Computed values

Task: estimate the DFT (r2SCAN) result for PbHfO3 (I4cm, No. 108).
Answer: net moment 0.00 μB per atom

Task: estimate the DFT (r2SCAN) result for TiOF (Pmn21).
Answer: net moment 0.33 μB per atom

Task: estimate the r²SCAN+rVV10 result for NaBa2O (R-3m, No. 166).
Answer: net moment 0.15 μB per atom

Task: estimate the DFT (r2SCAN) result for LiGe (I41/amd).
Answer: net moment 0.00 μB per atom

Q: What does r²SCAN+U give for α-GaF3?
A: The net moment is 0.00 μB per atom.

Q: What does r²SCAN+rVV10 give for La3MgCl3 (Pm-3m, No. 221)?
A: The net moment is 0.00 μB per atom.

Task: estimate the DFT (r2SCAN) result for NaHfZrN3 (C2/m, No. 12).
Answer: net moment 0.00 μB per atom

Q: What does PBE+D3 give for FeOCl-type HfNCl?
A: The net moment is 0.00 μB per atom.

Q: What does BEEF-vdW give for SrAuSi (P-6m2, No. 187)?
A: The net moment is 0.00 μB per atom.

Q: What does DFT (r2SCAN) give for K4P3H7 (R3, No. 146)?
A: The net moment is 0.00 μB per atom.

Task: estimate the DFT (r2SCAN) result for LiSbTeO6 (P312, No. 149).
Answer: net moment 0.00 μB per atom

Task: estimate the DFT (r2SCAN) result for BaAl(BO3)F2 (P-62c, No. 190).
Answer: net moment 0.00 μB per atom

Q: What does DFT (r2SCAN) give for TaGeSb (P4/nmm, No. 129)?
A: The net moment is 0.00 μB per atom.

Task: estimate the DFT (PBEsol) result for Lu3ScSb2 (P-4m2, No. 115).
Answer: net moment 0.00 μB per atom

Task: estimate the r²SCAN+U result for CuCrO2 (Pnma, No. 62).
Answer: net moment 0.00 μB per atom

Task: estimate the DFT (r2SCAN) result for NaZnN (P4/nmm, No. 129).
Answer: net moment 0.00 μB per atom

Task: estimate the DFT (PBEsol) result for TiNbMo4 (P4/mmm, No. 123).
Answer: net moment 0.00 μB per atom

Q: What does DFT (r2SCAN) give for Sb4(AsO4)3(PO4) (P21/m)?
A: The net moment is 0.00 μB per atom.

Q: What does r²SCAN+D3 give for Rb3NbS4 (I-43m, No. 217)?
A: The net moment is 0.00 μB per atom.

Q: What does DFT (r2SCAN) give for NaHg2InO4 (C2/m, No. 12)?
A: The net moment is 0.00 μB per atom.

Task: estimate the DFT (r2SCAN) result for CaRhAs (Pnma, No. 62).
Answer: net moment 0.00 μB per atom

Task: estimate the DFT (r2SCAN) result for Mg2CoH6 (Fm-3m) (remark: the magnetic order is undecided).
Answer: net moment 0.07 μB per atom

Task: estimate the DFT (r2SCAN) result for ZrTiInN (P-3m1, No. 164).
Answer: net moment 0.00 μB per atom

Task: estimate the r²SCAN+rVV10 result for W3NiB3 (Cmcm, No. 63).
Answer: net moment 0.00 μB per atom

Q: What does DFT (r2SCAN) give for Hg6TaTe4F9 (P3m1)?
A: The net moment is 0.00 μB per atom.

Task: estimate the r²SCAN+rVV10 result for CsInS2 (C2/c, No. 15).
Answer: net moment 0.00 μB per atom

Task: estimate the r²SCAN+rVV10 result for YCuO3 (P63/mmc, No. 194).
Answer: net moment 0.00 μB per atom

Q: What does optB86b-vdW give for Na2TlAgBr4 (P4/mmm)?
A: The net moment is 0.00 μB per atom.

Q: What does rev-vdW-DF2 give for ordered BaAlGe0.5Si0.5 (Pmm2, No. 25)?
A: The net moment is 0.00 μB per atom.

Q: What does DFT (r2SCAN) give for SrZnSi2O6 (C2/c, No. 15)?
A: The net moment is 0.00 μB per atom.

Q: What does DFT (r2SCAN) give for LiMg2Zr (Fm-3m, No. 225)?
A: The net moment is 0.00 μB per atom.

Q: What does r²SCAN+rVV10 give for Ba2YNbO6 (Fm-3m, No. 225)?
A: The net moment is 0.00 μB per atom.